Calculated properties

Task: estimate the r2SCAN meta-GGA result for ZnZrN [#129].
Answer: crystal density 7.38 g/cm^3, E_hull (compound itself excluded from the hull) 42 meV per atom, cohesion energy 5.24 eV atom⁻¹ and density of states at the Fermi level 0.28 per eV per atom